Q: What does DFT (r2SCAN) give for Al6AuDy2Si4 (R-3m, No. 166) (remark: not the ground state)?
A: The magnetization M is 0.69 μ_B/atom.

Task: estimate the MS0 result for the (100) surface of Cr2As (P4/nmm) (5.2 Å film) (remark: doubtful).
Answer: magnetization M 1.48 μ_B/atom

Task: estimate the hybrid DFT (HSE06) result for NiPdAuZn (Pmmm) (remark: doubtful: the cell isn't fully relaxed).
Answer: magnetization M 0.24 μ_B/atom

Task: estimate the DFT (PBEsol) result for PrKTe2 (R-3m, No. 166).
Answer: magnetization M 0.50 μ_B/atom